{"compound": "amorphous ZrSiO4", "system": "reaction Zr-O + NH3 → Zr-NH2 + H-O of one molecule with one Zr-O bond, at one 1.93 Å bond picked for a low transition state and for a low product, with the attacked Zr bonded to 7 O, and the leaving O to 2 Zr at an angle of 116° to the bond, with the molecule beside it, before it reacts", "method": "r2SCAN+rVV10", "remark": "a learned potential made the glass; other bonds change too", "distance from the attacked Zr to the leaving O [Å]": 1.94, "distance from the attacked Zr to the molecule's N [Å]": 2.33, "distance from the molecule's N to the transferred H [Å]": 1.02, "distance from the leaving O to the transferred H [Å]": 2.58}